Calculated properties

PET-OMat-S (machine-learned potential) run on RuPt3 (space group Pm-3m) finished: formation energy per atom = 0.07 eV per atom
DFT-PBEsol run on Pd4Sb4SeTe3 (space group R3) finished: volume = 22.7 A^3/atom
rev-vdW-DF2 run on S2Se2TiZr (space group P-3m1), neutral Zr vacancy defect, 24-atom cell, from the pure elements finished: defect formation enthalpy ΔH_f = 6.63 eV
DFT-r2SCAN run on ζ′-Au5Sn, substitutional Sb on the Sn site, 1 in 4 finished: a-axis lattice constant = 5.129 Å, lattice parameter c = 14.59 Å, doped-site bond distance d_avg, averaged over the 12 nearest neighbours = 2.985 Å, lattice volume change on a per-atom basis = 0.301 %
DFT-r2SCAN run on GeO8Ti3 (space group P2/m), neutral Ti vacancy defect (site 1 of 2), 48-atom cell (remark: doubtful: the moment doesn't fit the electron count, so bands are partly filled on this k-mesh) finished: total spin magnetic moment of the cell = 2.948 Bohr magnetons, highest spin moment of any atom = 0.669 Bohr magnetons
Stillinger-Weber (force field) run on Hg5Se3Te3Zn (space group Cm) finished: elastic Debye temperature θ_D = 161.8 K
DFT-r2SCAN run on C5Si4Sn (space group P3m1), substitutional In on the Sn site, 1 in 4 (remark: doubtful) finished: substitution energy = 0.59 eV
DFT (LDA) run on SnGe2SeTe2 (space group P3m1), (11-20) surface, 6.3 Å film finished: VBM depth below vacuum = 4.87 eV
DFT-PBEsol run on HfSi8Ti7 (space group Pm), neutral H interstitial defect, 32-atom cell finished: mean density of states in a window of roughly ±0.4 eV centred on E_F = 0.397 states/eV per atom
DFT (LDA) run on CrNaSe2(11-20) surface (space group R-3m), 5.5 Å film finished: surface energy per unit area = 0.87 J m-2
DFT-PBEsol run on GaInO6Sc2 (space group R3) finished: elastic stiffness constant C44 = 73.00 GPa, highest Γ-point phonon frequency of the simulation cell = 633.4 1/cm, mixing enthalpy with respect to R3 GaIn3O6 and R3 GaSc3O6 = 13.99 meV/atom, isotropic Poisson ratio (VRH) = 0.325, polycrystalline longitudinal sound velocity = 7.260 km/s, speed of sound (shear waves, polycrystal) = 3.700 km/s
PW91 run on chalcopyrite CGSe(110) surface, 7.9 Å film (remark: doubtful: it includes the strain energy of another functional's geometry) finished: surface energy per unit area = 0.37 J m-2